Sc8PTe4S3 (R-3m) was studied in r²SCAN, where its elastic stiffness C11 equals 147 GPa, its elastic stiffness C12 equals 45.2 GPa, its elastic stiffness C13 equals 54.6 GPa, its elastic stiffness C33 equals 149 GPa, its elastic stiffness C44 equals 63.0 GPa and its elastic stiffness C14 equals -18.3 GPa.
Within r2SCAN+rVV10, triclinic C<sub>11</sub>H<sub>6</sub>Cl<sub>2</sub>FN (P-1) is found to have a Cl 3p orbital occupancy per atom of 5.0, a centre of gravity of the occupied Cl 3p states with respect to the top of the valence band of -3.21 eV, a F 2p orbital occupancy per atom of 5.3 and a centre of gravity of the occupied F 2p states with respect to the top of the valence band of -5.94 eV.
monoclinic InSn(BF<sub>4</sub>)F<sub>2</sub> (C2) was studied in r2SCAN+rVV10 shifted to the HSE06 gap, where its direct absorption onset at α = 1 μm⁻¹ equals 4.34 eV, its calculated offset of the absorption onset above the band gap equals 0.61 eV, its direct absorption onset at α = 10 μm⁻¹ equals 4.41 eV, its linear absorption coefficient (direct transitions, 589 nm) equals 0.00 per μm and its theoretical maximum power conversion efficiency of a 0.5 μm thick solar cell from direct absorption equals 0.0 %.
cubic Cu<sub>6</sub>CoSnS<sub>8</sub> (F-43m) was studied in HSE, where its calculated VBM–CBM gap equals 0.0 eV.
Within r²SCAN, tetragonal MgMnSb (P4/nmm) is found to have a DOS at E<sub>F</sub> with SOC of 0.33 per eV per atom.
tetragonal Nb<sub>2</sub>MnCo<sub>9</sub> (P4/mmm) was studied in r²SCAN, where its ε′(633 nm) equals 3.4 and its ε<sub>2</sub> at 633 nm equals 37.
Within r²SCAN, orthorhombic Y<sub>2</sub>Ag<sub>2</sub>Ge<sub>3</sub> (Cmcm) is found to have a calculated VBM–CBM gap of 0.0 eV.
tetragonal SrRhAl<sub>6</sub> (P4/mmm) was studied in r²SCAN, where its average QTAIM atomic volume of Sr equals 19.2 Å^3, its average QTAIM atomic volume of Rh equals 35.6 Å^3 and its average QTAIM atomic volume of Al equals 17.2 Å^3.